LAK on r²SCAN geometries predicts that an O atom (bonded to 1 In, 1 Ga and 1 Zn at 1.82 to 2.17 Å) in low-density a-InGaZnO4 model with ρ = 5.24 g·cm⁻³ (defect-free, quenched sample 1) (remark: such values missed their lab check; a learned potential made the glass) has a ¹⁷O C_Q of 4.50 MHz.